Task: estimate the DFT-PBEsol result for Na3CaYTe4 (P-43m, cubic).
Answer: elastic stiffness constant C44 5.67 GPa, Poisson's ratio (Voigt–Reuss–Hill average) 0.399, longitudinal wave velocity of the polycrystalline aggregate 3.200 km/s, transverse elastic wave velocity in the polycrystal 1.311 km/s and Debye temperature Θ_D from the average sound velocity 132.1 K

Q: What does DFT (LDA) give for NbPtCu4 (F-43m, cubic) (+1.2% (001) biaxial strain)?
A: The DOS within ~0.2 eV of E_F is 0.599 states/eV per atom.